First-principles data

* Li₂CaSnS₄ (I4̄2m): r²SCAN shifted to the HSE06 gap real part of the refractive index at 589 nm with the electric field perpendicular to c 2.32, refractive index for 589 nm light polarised parallel to the c-axis 2.25
* Cs₃Ho₂TmTe₆ (C2/m): r²SCAN+rVV10 shifted to the HSE06 gap RI (λ = 589 nm, ⊥ ab plane) 2.61, RI at 589 nm (along b) 2.80, RI at 589 nm (along a) 2.80
* C₁₂H₁₂N₂OS (P2₁): r²SCAN+rVV10 shifted to the HSE06 gap RI at 589 nm (along b) 1.79, index of refraction at 24° to the a-axis for a wavelength of 589 nm 1.83, refractive index n for 589 nm light polarised at 11° to the c axis 1.99
* CoPaNpS₄ (P1̄): r²SCAN shifted to the HSE06 gap refractive index n for 589 nm light polarised at 16° to the c axis 3.28, index of refraction at 32° to the a-axis for a wavelength of 589 nm 3.06, principal refractive index at 589 nm (26° from b) 3.71
* Tl₃Bi₃NpSe₈ (R3̄m): r²SCAN+rVV10 shifted to the HSE06 gap real part of the refractive index at 589 nm with the electric field perpendicular to c 4.44, refractive index for 589 nm light polarised parallel to the c-axis 4.41
* K3AuSe2 (R-3c): r²SCAN+rVV10 shifted to the HSE06 gap real part of the refractive index at 589 nm with the electric field perpendicular to c 1.92, refractive index for 589 nm light polarised parallel to the c-axis 2.36
* TlCuMnSe2 (I-4m2): r²SCAN shifted to the HSE06 gap real part of the refractive index at 589 nm with the electric field perpendicular to c 3.59, refractive index for 589 nm light polarised parallel to the c-axis 3.44
* NaLaW2O8 (I-4): r²SCAN shifted to the HSE06 gap real part of the refractive index at 589 nm with the electric field perpendicular to c 2.02, refractive index for 589 nm light polarised parallel to the c-axis 1.99 [observed: NaLaW2O8 (I41/a): refractive index 1.95 (single crystal, approximate, 1% Nd-doped laser crystal)]
* Li5La5Si4N12 (P-4b2): r²SCAN shifted to the HSE06 gap real part of the refractive index at 589 nm with the electric field perpendicular to c 2.41, refractive index for 589 nm light polarised parallel to the c-axis 2.38
* AgZn₂BO₄ (I4̄2m): r²SCAN shifted to the HSE06 gap real part of the refractive index at 589 nm with the electric field perpendicular to c 2.04, refractive index for 589 nm light polarised parallel to the c-axis 2.00
* C₁₄H₁₇BrCl₂N₂S (P1̄): r²SCAN+rVV10 shifted to the HSE06 gap principal refractive index at 589 nm (26° from b) 1.71, index of refraction at 18° to the a-axis for a wavelength of 589 nm 1.78, refractive index n for 589 nm light polarised at 43° to the c axis 1.91
* Ca3VN3 (Cmcm): r²SCAN shifted to the HSE06 gap RI at 589 nm (along a) 2.66, RI at 589 nm (along b) 2.52, refractive index for 589 nm light polarised parallel to the c-axis 3.51
* TlCdScF6 (Imma): r²SCAN shifted to the HSE06 gap RI at 589 nm (along a) 1.56, RI at 589 nm (along b) 1.56, refractive index for 589 nm light polarised parallel to the c-axis 1.58
* Li₂SrPbSb₂ (P3̄m1): r²SCAN+rVV10 shifted to the HSE06 gap real part of the refractive index at 589 nm with the electric field perpendicular to c 4.97, refractive index for 589 nm light polarised parallel to the c-axis 5.14
* C18H24CuN6O10 (P-1): r²SCAN+rVV10 shifted to the HSE06 gap index of refraction at 28° to the a-axis for a wavelength of 589 nm 1.50, refractive index n for 589 nm light polarised at 31° to the c axis 1.78, principal refractive index at 589 nm (39° from b) 1.91
* Tl₂TcBr₅Cl (I4mm): r²SCAN+rVV10 shifted to the HSE06 gap real part of the refractive index at 589 nm with the electric field perpendicular to c 2.50, refractive index for 589 nm light polarised parallel to the c-axis 2.48
* LiSc(BH₄)₄ (Ccc2): r²SCAN shifted to the HSE06 gap RI at 589 nm (along a) 1.62, RI at 589 nm (along b) 1.64, refractive index for 589 nm light polarised parallel to the c-axis 1.61
* FeCl6 (P-1): r²SCAN+U+rVV10 shifted to the HSE06 gap refractive index n for 589 nm light polarised at 27° to the c axis 2.76, index of refraction at 24° to the a-axis for a wavelength of 589 nm 1.88, principal refractive index at 589 nm (22° from b) 2.37
* Ca₃PdP₂ (Pnma): r²SCAN shifted to the HSE06 gap RI at 589 nm (along a) 3.52, RI at 589 nm (along b) 3.67, refractive index for 589 nm light polarised parallel to the c-axis 3.73
* Li₂NpSnCl₈ (P1̄): r²SCAN+rVV10 shifted to the HSE06 gap principal refractive index at 589 nm (29° from b) 1.85, index of refraction at 31° to the a-axis for a wavelength of 589 nm 1.96, refractive index n for 589 nm light polarised at 6° to the c axis 2.05
* BiAlIrO₆ (P3̄1c): r²SCAN shifted to the HSE06 gap real part of the refractive index at 589 nm with the electric field perpendicular to c 2.12, refractive index for 589 nm light polarised parallel to the c-axis 1.98
* CsPbI2F (P4/mmm): r²SCAN+rVV10 shifted to the HSE06 gap real part of the refractive index at 589 nm with the electric field perpendicular to c 2.63, refractive index for 589 nm light polarised parallel to the c-axis 1.87
* TiVAt₆ (P3̄1m): r²SCAN+rVV10 shifted to the HSE06 gap real part of the refractive index at 589 nm with the electric field perpendicular to c 2.76, refractive index for 589 nm light polarised parallel to the c-axis 2.28
* C₁₄H₁₆ClNO₂ (P2₁): r²SCAN+rVV10 shifted to the HSE06 gap refractive index n for 589 nm light polarised at 45° to the c axis 1.63, index of refraction at 37° to the a-axis for a wavelength of 589 nm 1.76, RI at 589 nm (along b) 1.78
* Cs₂MoI₂Cl₄ (I4/mmm): r²SCAN+U+rVV10 shifted to the HSE06 gap real part of the refractive index at 589 nm with the electric field perpendicular to c 2.05, refractive index for 589 nm light polarised parallel to the c-axis 2.20
* Fr₃Cl₂F (P3̄m1): r²SCAN+rVV10 shifted to the HSE06 gap real part of the refractive index at 589 nm with the electric field perpendicular to c 1.65, refractive index for 589 nm light polarised parallel to the c-axis 1.66
* CsSrTiBr6 (P1): r²SCAN+U+rVV10 shifted to the HSE06 gap index of refraction at 21° to the a-axis for a wavelength of 589 nm 1.90, principal refractive index at 589 nm (50° from b) 1.93, refractive index n for 589 nm light polarised at 29° to the c axis 1.96
* Rb3KMg2Sn2 (Pm): r²SCAN shifted to the HSE06 gap index of refraction at 50° to the a-axis for a wavelength of 589 nm 3.78, refractive index n for 589 nm light polarised at 36° to the c axis 2.28, RI at 589 nm (along b) 3.85
* LaBi2O4Br (P4/mmm): r²SCAN shifted to the HSE06 gap real part of the refractive index at 589 nm with the electric field perpendicular to c 2.44, refractive index for 589 nm light polarised parallel to the c-axis 2.27
* RbUO₃Cl (P2₁/m): r²SCAN shifted to the HSE06 gap+SOC RI (λ = 589 nm, ⊥ ab plane) 1.82, RI at 589 nm (along a) 1.84, RI at 589 nm (along b) 1.93
* C₂H₂BNF₄ (P2₁): r²SCAN+rVV10 shifted to the HSE06 gap refractive index n for 589 nm light polarised at 12° to the c axis 1.40, RI at 589 nm (along b) 1.51, index of refraction at 16° to the a-axis for a wavelength of 589 nm 1.52
* Cs₂SeI₂Br₄ (I4/mmm): r²SCAN+rVV10 shifted to the HSE06 gap real part of the refractive index at 589 nm with the electric field perpendicular to c 2.65, refractive index for 589 nm light polarised parallel to the c-axis 0.59